First-principles data

crystal & space group & theory & net magnetic moment μ [μB per atom] \\
\hline
lutetium tantalum carbide (LuTaC2) & No. 166 & r²SCAN+rVV10 & 0.00 \\
rubidium potassium fluoride (Rb4KF5) & No. 87 & r²SCAN & 0.00 \\
alpha-ZrNCl & Pmmn & r²SCAN & 0.00 \\
F3 K4 P1 Zn1 & No. 194 & r²SCAN+rVV10 & 0.00 \\